First-principles data

W (110), bare, (cyclopentadienyl)tris(dimethylamido)hafnium adsorbed on a full inhibitor layer of methanesulfonic acid (bound by MeSO3H → CH3SO3* + ½ H2; 6.1 per nm²), 1.48 nm² supercell by transition-state theory on r2SCAN+rVV10 (remark: not checked against measurements; with estimated vibrations) => Arrhenius E_des for intact molecular desorption at 250 °C 0.73 eV, log₁₀ of the Arrhenius prefactor for desorption of the intact molecule, in s⁻¹, at 250 °C 19.1, lg(k_des/s⁻¹), molecular desorption, T = 150 °C 10.4, lg(k_des/s⁻¹), molecular desorption, T = 250 °C 12.1